Calculated properties

rhombohedral indium gallium zinc oxide InGaZnO₄ (No. 160), under uniaxial strain of -3.6% in the [0001] direction, other dimensions fixed by DFT (PBEsol) => mean distance to the nearest neighbour 1.954 Å, shortest distance from Zn to its first shell of neighbours 1.932 Å, longest distance from Zn to its first shell of neighbours 1.975 Å